DFT results

| compound | space group | system | theory | remark | top optical phonon [cm⁻¹] |
|---|---|---|---|---|---|
| Pd2B | Pnnm | -1.2% biaxial strain in the (100) plane | HSE | without LO-TO splitting | 587 |
| ZnHgSi2O6 | R3 | - | r²SCAN | without LO-TO splitting | 814 |
| tetragonal ordered Cd$_{0.25}$Hg$_{0.25}$Zn$_{0.5}$S | P-42m | [110], [001] shear strain component = +5.4% | HSE | without LO-TO splitting | 306 |
| rhombohedral ZrOHI | R-3m | with the lattice vectors of ThOHI | r2SCAN+D3(BJ) | without LO-TO splitting | 837 |